First-principles data

When the (11-21) surface plane of calcium manganese arsenide (CaMn2As2) (P-3m1) (top layer Mn, then As, from the bulk band edges) is calculated with HSE06 hybrid DFT, the IP is 4.58 eV.

When the (10-10) surface of BaCa2Te3 (P-3m1) (ending in half a plane of BaTe over CaTe, from the bulk band edges) is calculated with HSE06 hybrid DFT, the IP is 4.62 eV.

We ran r2SCAN+rVV10 on the (100) surface of PtSnSe4 (C2/m) (ending in Se over Se and PtSn, from the bulk band edges) and found that its IP is 5.49 eV.

We ran r2SCAN+rVV10 on the (001) surface of Tl3PS4 (Pnma) (ending in S over 2 Tl, from the bulk band edges) and found that its IP is 5.08 eV.

When the (110) surface plane of PdP2 (palladium diphosphide) (C2/c) (top layer Pd, then P, from the bulk band edges) is calculated with r2SCAN meta-GGA, the IP is 4.57 eV.

When the (12-1) surface plane of K3CeP2S8 (P2_1/c) (top layer K4S2, then K2Ce2S10, from the bulk band edges) is calculated with r2SCAN+rVV10, the IP is 4.01 eV.

When the (001) surface plane of ZnSe2O5 (zinc diselenite) (Pbcn) (top layer Se, then O, from the bulk band edges) is calculated with r2SCAN meta-GGA, the IP is 6.09 eV.

We ran HSE06 hybrid DFT on the (110) surface of Cs2KFeF6 (Fm-3m) (ending in 2 F over Cs2KFeF2, from the bulk band edges) and found that its IP is 8.20 eV.

When the (001) surface of BiMnGaO5 (Pbam) (ending in half a plane of Bi2O2 over MnO2, from the bulk band edges) is calculated with HSE06 hybrid DFT, the IP is 5.34 eV.

When the (20-1) surface plane of CaFeO2Cl (C2/m) (top layer OCl, then Fe, from the bulk band edges) is calculated with r2SCAN+U, the IP is 6.34 eV.

We ran r2SCAN meta-GGA on the (001) surface plane of barium iridium oxide (Ba3IrO6) (C2/m) (top layer a half-occupied layer of Ba, then O, from the bulk band edges) and found that its IP is 2.45 eV.

We ran r2SCAN meta-GGA on the (101) surface plane of K2AlF5 (potassium pentafluoroaluminate) (P4/mmm) (top layer a half-occupied layer of KF, then 2 F, from the bulk band edges) and found that its IP is 7.82 eV.

We ran r2SCAN+rVV10 on the (001) surface plane of CuCrP2S6 (CCPS) (P2_1/c) (top layer 6 S, then Cu, from the bulk band edges) and found that its IP is 6.22 eV.

We ran HSE06 hybrid DFT on the (021) surface of LuBiO4 (C2/c) (ending in half a plane of O over half a plane of O and O, from the bulk band edges) and found that its IP is 7.48 eV.

We ran HSE06 hybrid DFT on the (011) surface plane of C7H6CuMo2N4O7 (P-1) (top layer O (out of OH2), then 2 H (out of OH2) and N, from the bulk band edges) and found that its IP is 7.97 eV.

We ran r2SCAN meta-GGA on the (210) surface plane of CaScO(BO3) (Pnma) (top layer 3 O, then OB, from the bulk band edges) and found that its IP is 6.06 eV.

We ran r2SCAN+U on the (10-2) surface plane of Fe2B2O5 (iron pyroborate) (P-1) (top layer O, then O and Fe2B2O, from the bulk band edges) and found that its IP is 4.90 eV.

We ran HSE06 hybrid DFT on the (102) surface of KSn2Cl5 (I4/mcm) (ending in Sn over Cl, from the bulk band edges) and found that its IP is 6.61 eV.

When the (110) surface plane of mullite-type Al5O6(BO3) (top layer B, then O, from the bulk band edges) is calculated with HSE06 hybrid DFT, the IP is 9.21 eV.

When the (110) surface plane of ordered Ba0.875Sr0.125TiO3 (I4mm) (top layer a half-occupied layer of O, then Ba3SrTi4O4, from the bulk band edges) is calculated with r2SCAN meta-GGA, the IP is 6.21 eV.

When the (001) surface plane of tetragonal spinel trimanganese tetroxide (top layer a half-occupied layer of Mn, then Mn2O4, from the bulk band edges) is calculated with r2SCAN+U, the IP is 5.39 eV.

We ran r2SCAN meta-GGA on the (01-12) surface plane of nordenskiöldine (CaSn(BO3)2) (top layer a half-occupied layer of O, then B, O, a half-occupied layer of O and CaSn, from the bulk band edges) and found that its IP is 8.05 eV.

When the (110) surface plane of kesterite Ag2ZnSiSe4 (top layer a half-occupied layer of AgZn, then Se, from the bulk band edges) is calculated with r2SCAN meta-GGA, the IP is 5.75 eV.

When the (110) surface plane of KNbF6 (potassium hexafluoroniobate) (P4_2/mcm) (top layer F, then 2 F, from the bulk band edges) is calculated with HSE06 hybrid DFT, the IP is 10.98 eV.